Simulation summary

r2SCAN+rVV10, harmonic predicts that Ta$_3$Te$_4$ in #176 (element: Te) has a root-mean-square displacement of Te along one axis at 298 K by r2SCAN with dispersion forces of 0.080 Å.